First-principles data

When the scandium gold gallium oxide Sc₄AuGaO (space group Cmcm) is calculated with r2SCAN, the quadrupole coupling size (O) is 1.73 MHz and the highest NQR line (O) is 0.520 MHz.
When Sc₆MgNi₂ intermetallic (space group Immm) is calculated with r2SCAN, the net moment is 0.00 μB/atom.
When the rubidium sodium plutonium oxide Rb₄NaPu₃O₁₂ (space group Im3̄m) is calculated with r²SCAN shifted to the HSE06 gap, the direct absorption at 589 nm is 0.00 per μm and the efficiency of an ideal solar cell 0.5 μm thick by direct absorption is 9.6 %.
When HfCrGe2 (space group Pbam) is calculated with r2SCAN, the nearest neighbours (Cr–Ge) is 2.48 Å, the nearest neighbours (Ge–Ge) is 2.50 Å and the nearest neighbours (Hf–Ge) is 2.75 Å.
When Li2BaGeSe2S2 (space group C2) is calculated with r2SCAN, the mean electron mass is 0.44 m_e.
When Ti₃V₃Sn₂ intermetallic (space group Pmm2) is calculated with r2SCAN, the mean Bader charge (Ti) is 0.80 e, the mean Bader charge (V) is 0.22 e and the mean Bader charge (Sn) is -1.54 e.
We ran r2SCAN on SbSc₄Si (space group C2/c) and found that its sizes of spin moments (with spin-orbit coupling, Sc) is 0.35 μB and its net spin moment (with spin-orbit coupling) is 2.58 μB per formula unit.
When the lanthanum niobium rhodium arsenide La₂NbRh₃As₄ (space group P4̄m2) is calculated with r2SCAN, the volume is 19.3 Å³/atom.
When CuTi2(PO4)3 (space group R-3c) is calculated with r²SCAN shifted to the HSE06 gap, the refractive index at 589 nm (across c) is 2.05 and the refractive index at 589 nm (along c) is 2.51.
When Au₂CuAl intermetallic (space group I4̄m2) is calculated with r2SCAN, the interband ε2 (0.5 eV) is 43, the interband ε2 (0.75 eV) is 44, the interband ε2 (1 eV) is 20, the interband ε2 (1.25 eV) is 29, the interband ε2 (1.5 eV) is 33 and the interband ε2 (2 eV) is 18.
We ran HSE06 on VWSe4 (space group P-6m2) and found that its calculated band gap is 0.19 eV.
We ran r2SCAN on CaPd₂Al₃ intermetallic (space group P6/mmm) and found that its width of hyperbolic range is 0.00 eV and its mean interband ε2 from 800 to 2500 nm is 48.
When Hf2ON2 (space group P1) is calculated with HSE06, the calculated band gap is 3.09 eV.
When Ba₂HPPd (space group P2₁/m) is calculated with r²SCAN+rVV10, the electrons per atom (filled shells, Ba 5p) is 6.0, the band centre from the valence band top (filled shells, Ba 5p) is -13.90 eV, the electrons per atom (filled shells, Pd 4d) is 9.5, the band centre from the valence band top (filled shells, Pd 4d) is -2.99 eV, the electrons per atom (filled shells, P 3p) is 4.7 and the band centre from the valence band top (filled shells, P 3p) is -2.16 eV.
We ran HSE06 on the potassium cobalt tin oxide KCoSnO₄ (space group P2/m) and found that its calculated band gap is 4.23 eV.
When Sc₃Ir intermetallic (space group Cmcm) is calculated with r2SCAN, the interband ε2 (3 eV) is 9.8 and the interband ε2 (5 eV) is 7.1.
We ran HSE06 on NaCrHfS4 (space group P2/m) and found that its calculated band gap is 2.16 eV.
We ran HSE06 on C12H11NO4 (space group P-1) and found that its calculated band gap is 3.92 eV.
We ran r2SCAN on Ca3Co2Cu2P4 (space group P-3m1) and found that its plasma frequency is 2.58 eV, its rms Fermi velocity is 3.07 ×10⁵ m/s, its resistivity times mean free path is 26.2 ×10⁻¹⁶ Ω m², its lowest plasma frequency is 0.51 eV, its highest plasma frequency is 3.14 eV and its resistivity times mean free path along best axis is 18.0 ×10⁻¹⁶ Ω m².
We ran r2SCAN on Y₃Pt₈Zn intermetallic (space group R3m) and found that its permittivity at 633 nm (ε1) is 9.3 and its permittivity at 633 nm (ε2) is 22.
When AsFeO₃ScSr₂ (space group P4/nmm) is calculated with r2SCAN, the electrons per atom (filled shells, As 4p) is 4.4, the band centre from the valence band top (filled shells, As 4p) is -3.18 eV, the electrons per atom (filled shells, O 2p) is 5.2 and the band centre from the valence band top (filled shells, O 2p) is -3.82 eV.
We ran r2SCAN on the francium gadolinium oxide FrGdO₂ (space group P6₃/mmc) and found that its shear modulus is 39.2 GPa, its Young's modulus is 101 GPa, its Poisson ratio is 0.29, its density is 8.62 g/cm³, its hydrostatic bulk modulus is 80.0 GPa and its universal anisotropy index is 1.9.
When Na3TiF6 (space group P21/c) is calculated with r²SCAN+U shifted to the HSE06 gap, the onset of direct absorption at 1 per μm is 8.10 eV, the calculated onset above band gap is 4.74 eV, the onset of direct absorption at 10 per μm is 8.24 eV, the direct absorption at 589 nm is 0.00 per μm and the efficiency of an ideal solar cell 0.5 μm thick by direct absorption is 0.1 %.
We ran r²SCAN+U+rVV10 on Rb2MnI4 (space group P21/m) and found that its distance to the next valence band of its spin is 0.00 eV.
We ran r2SCAN on the sodium phosphide NaP₅ (space group Pnma) and found that its mean Bader basin volume (Na) is 10.1 Å³ and its mean Bader basin volume (P) is 23.3 Å³.
When Sm2Pd2In (space group P4/mbm) is calculated with r2SCAN, the interband ε2 (3 eV) is 13 and the interband ε2 (5 eV) is 6.1.
We ran r2SCAN on AuScO2 (space group P63/mmc) and found that its shear modulus is 44.1 GPa, its Young's modulus is 121 GPa, its Poisson ratio is 0.37, its density is 8.24 g/cm³, its hydrostatic bulk modulus is 142 GPa and its universal anisotropy index is 3.5.
When Sr2FeGa3 (space group P63/mmc) is calculated with r2SCAN, the resistivity times mean free path along worst axis is 61.5 ×10⁻¹⁶ Ω m².
We ran r2SCAN on the rubidium copper uranium sulfide RbCuUS₄ (space group P1̄) and found that its hole mass (at 5° from c) is 4.5 m_e, its hole mass (at 11° from a) is 8.6 m_e and its hole mass (at 11° from the normal to the ac plane) is 40 m_e.
We ran r2SCAN on YSc3Zr2N6 (space group C2/m) and found that its elastic constant (C44) is 167 GPa, its elastic constant (C55) is 161 GPa, its elastic constant (C66) is 163 GPa, its elastic constant (C15) is 0.1 GPa, its elastic constant (C25) is -2.0 GPa and its elastic constant (C35) is 2.1 GPa.
We ran r2SCAN on the yttrium bismuth vanadium oxide YBiV₂O₈ (space group I4̄m2) and found that its electron mass (in the ab plane) is 1.9 m_e and its electron mass (along c) is 1.4 m_e.
When the indium gallium fluoride In₂GaF₅ (space group C2/c) is calculated with GW (G0W0 from r²SCAN), the calculated least direct gap is 4.41 eV, the quasiparticle weight at valence top is 0.79, the quasiparticle weight at conduction bottom is 0.81, the calculated band gap with spin-orbit coupling is 4.14 eV and the calculated least direct gap with spin-orbit coupling is 4.40 eV.